Calculated properties

ordered InTe₀.₅Se₀.₂₅S₀.₂₅ (I4̄m2, #119)
functional: PBEsol
V/N: 26.4 Å³ per atom